First-principles data

Q: What does HSE06 give for Ta_i in baddeleyite-type TaON (remark: further charges may be stable)?
A: The transition level (+5/+4) above Ev is 1.16 eV, the transition level (+5/+4) below Ec is 1.99 eV, the transition level (+4/+3) above Ev is 1.54 eV, the transition level (+4/+3) below Ec is 1.61 eV, the triple donor level (+3/+2) above Ev is 2.16 eV and the triple donor level (+3/+2) below Ec is 0.99 eV.